[r2SCAN] 4H-silicon carbide, defect pair of an Al substitutional on Si and a Ti substitutional on Si, 4H polytype, charge state -1, first Si site: 4 C neighbours at 1.89–1.90 Å, second Si site: 4 C neighbours at 1.88–1.89 Å (remark: such values missed their lab check): initial-state Si 2p BE shift vs. the perfect crystal (avg. of 2 atoms, 3.4 Å from defect center) = -0.47 eV, initial-state ΔEB(Si 2p) w.r.t. perfect crystal (avg. of 2 atoms at r = 4.1 Å from defect center, lower-valued of 2 site types at this r) = -0.46 eV, initial-state Si 2p core-level binding energy shift relative to the pristine crystal, averaged over 2 atoms at 4.1 Å from the defect center (higher value of 2 inequivalent site types at that distance) = -0.27 eV, initial-state chemical shift of the silicon 2p binding energy for one atom 4.6 Å from the centre of the defect, referenced to the perfect lattice = -0.26 eV